Cd₅MgS₄Se₂ (Pmm2) by BEEF-vdW -> CBM effective mass 0.13 m0
Sn2Si3 (Imm2) by SevenNet-l3i5 (machine-learned potential) -> enthalpy of formation 0.16 eV per atom
IrSnTe (P2₁/c), -3% isotropic strain within the (001) plane by r2SCAN -> a-axis lattice constant 6.501 Å, b-axis length 6.408 Å, c-axis lattice parameter 6.819 Å, calculated density 11.15 g/cm³, mean nearest-neighbour distance 2.595 Å, shortest Te–neighbor distance in the first coordination shell 2.578 Å
Au₅Pt₃ (P4/mmm) by HSE06 -> density of states within about 0.2 eV of the Fermi energy 0.344 states/eV per atom